| formula | symmetry | case | theory | remark | lowest eigenvalue of the saddle-point elastic dipole tensor relative to the orientation-averaged ground state (positive for lattice expansion) [eV] | middle eigenvalue of ΔP = P_saddle − ⟨P_ground state⟩, with ⟨ ⟩ the average over orientations (positive for lattice expansion) [eV] | largest principal value of the saddle-point elastic dipole tensor relative to the orientationally averaged ground-state dipole tensor (positive for lattice expansion) [eV] |
|---|---|---|---|---|---|---|---|
| monoclinic gallium oxide | - | diffusion of oxygen-site fluorine via oxygen vacancies, path: the lowest for long-range travel along one line, charge +1 | r2SCAN | a rival form or path lies close; not checked against measurements | -4.6 | 5.9 | 18.6 |
| cubic aluminum | Fm-3m | diffusion of aluminum-site germanium via aluminum vacancies, path: the lowest for long-range travel | RPBE | the same calculation in PBEsol missed its lab check | 0.2 | 1.0 | 3.9 |
| face-centered cubic rhodium | - | B_i diffusion, path: the lowest for long-range travel | r2SCAN | the same calculation in PBEsol missed its lab check | -1.0 | 8.9 | 8.9 |
| zinc-blende Si0.5Ge0.5 | F-43m | H_i diffusion, an ordered alloy, path: the lowest for long-range travel, charge +1 | r2SCAN | not checked against measurements | -3.8 | -3.4 | -1.6 |
| 4H-silicon carbide | P63mc | Mo_i diffusion, path: the lowest for long-range travel within one plane, charge +1 | r2SCAN | a rival form or path lies close; the supercell may bias an open shell's anisotropy; not checked against measurements | -3.3 | 7.0 | 16.1 |
| wurtzite AlN | P63mc | Au migration by the interstitial mechanism, path: the lowest for long-range travel within one plane, charge +1 | PBEsol | not checked against measurements | -0.6 | 3.5 | 5.6 |
| zinc-blende gallium phosphide | F-43m | O_i diffusion, path: the lowest for long-range travel, charge 0 | HSE06 | not checked against measurements | -3.4 | 0.0 | 1.8 |
| cubic carbon | Fd-3m | Br_i diffusion, path: the lowest for long-range travel, charge -1 | r2SCAN | depends on the cell's size; this method missed its lab check | -40.2 | 0.9 | 26.4 |
| face-centered cubic iridium | - | diffusion of iridium-site magnesium via iridium vacancies, path: the lowest for long-range travel | RPBE | the same calculation in PBEsol missed its lab check | -2.6 | 5.5 | 18.9 |
| bcc niobium | - | diffusion of niobium-site rhenium via niobium vacancies, path: the lowest for long-range travel | RPBE | the same calculation in PBEsol missed its lab check | -1.7 | 1.9 | 1.9 |
| theta-alumina | C2/m | Cu_i diffusion, path: the lowest for long-range travel along one line, charge +1 | r2SCAN | not checked against measurements | -1.0 | -0.9 | 0.2 |
| hcp ruthenium | P63/mmc | diffusion of ruthenium-site zinc via ruthenium vacancies, path: the lowest for long-range travel | r2SCAN | a rival form or path lies close; the same calculation in PBEsol missed its lab check | -1.1 | 0.5 | 12.4 |